DFT results

Within r2SCAN+rVV10 and r2SCAN, B1 O3 Sb1 in Cc (remark: signs depend on the cell's orientation) is found to have a piezoelectric stress coefficient (e11) of 0.49 C/m², a piezoelectric stress coefficient (e12) of 0.30 C/m², a piezoelectric stress coefficient (e13) of 0.08 C/m², a piezoelectric stress coefficient (e15) of -0.39 C/m², a piezoelectric stress coefficient (e24) of -0.45 C/m² and a piezoelectric stress coefficient (e26) of 0.37 C/m².

Cr1 S4 Se2 W2 in R3m was studied in r2SCAN+rVV10, where its formation energy equals -0.8 eV per atom.

B1 Ga1 O4 Sn1 in Pnma was studied in r2SCAN meta-GGA, where its strongest infrared line equals 1232 cm-1, its strongest infrared line's intensity equals 1829 km/mol, its total infrared intensity equals 6378 km/mol and its highest polar longitudinal frequency equals 1336 cm-1.

Within r2SCAN meta-GGA, Mg2ScSbO6 in R3 is found to have a computed least direct gap with spin-orbit coupling of 4.74 eV.

Within r2SCAN+rVV10, Po1 Rb2 Se4 in C2/m (at 300 K) is found to have a lattice thermal conductivity within one 100 nm grain (a) of 0.84 W/(m K), a lattice thermal conductivity within one 100 nm grain (b) of 0.70 W/(m K) and a lattice thermal conductivity within one 100 nm grain (c) of 1.1 W/(m K).

Within r2SCAN meta-GGA, Cu3NbSeS3 in R3m is found to have a nearest neighbours (Nb–S) of 2.31 Å, a nearest neighbours (Cu–S) of 2.33 Å and a nearest neighbours (Nb–Se) of 2.44 Å.

Within r2SCAN+rVV10 and r2SCAN, HfZrSeS5 in Pm is found to have a hole Frohlich coupling of 0.676, a hole polaron binding of 23 meV, a hole polaron mass of 0.83 m_e and a mean longitudinal polar phonon of 34 meV.

Within r2SCAN+rVV10 and r2SCAN, Ga1 In1 Se2 Te2 Zn1 in C2 is found to have an elastic constant (C11) of 78.8 GPa, an elastic constant (C12) of 30.3 GPa, an elastic constant (C13) of 13.3 GPa, an elastic constant (C22) of 52.6 GPa, an elastic constant (C23) of 31.2 GPa and an elastic constant (C33) of 61.7 GPa.

Within r2SCAN meta-GGA, ScV2Ga4 in I4/mmm is found to have a vibrational free energy (50 K) of 35 meV/atom, a vibrational free energy (100 K) of 32 meV/atom, a vibrational free energy (200 K) of 16 meV/atom, a vibrational free energy (298 K) of -10 meV/atom, a vibrational free energy (600 K) of -133 meV/atom and a vibrational free energy (1000 K) of -356 meV/atom.

Within PBEsol + SOC, ZrRuSb in F-43m is found to have a superconducting gap of 0.95 meV, a gap spread of 28 %, a London penetration depth of 66 nm, a coherence length of 37 nm, a Sommerfeld coefficient with phonon enhancement of 18 mJ/(K² mol of formula units) and a states of both spins at Fermi level of 1.40 per eV per atom.

Ba1 Cs1 S4 V1 in Pnma was studied in r2SCAN+rVV10, where its mean phonon frequency (Cs) equals 57 cm-1, its mean phonon frequency (Ba) equals 81 cm-1, its mean phonon frequency (V) equals 322 cm-1 and its mean phonon frequency (S) equals 216 cm-1.

Within r2SCAN meta-GGA, brown phase BaNd₂CuO₅ (remark: without LO-TO splitting) is found to have a highest zone-center phonon frequency of 650 cm⁻¹.